First-principles data

gaseous Al(tBu)Cl2, name: (tert-butyl)dichloroaluminium by binary-encounter-Bethe (BEB) theory on Hartree-Fock orbitals with an ωB97M-V threshold (remark: not checked against measurements) → k_iz (Maxwellian, T_e = 2 eV) 3.2e-16 m³/s, k_iz (Maxwellian, T_e = 3 eV) 3e-15 m³/s, k_iz (Maxwellian, T_e = 5 eV) 2.2e-14 m³/s, k_iz (Maxwellian, T_e = 10 eV) 1.3e-13 m³/s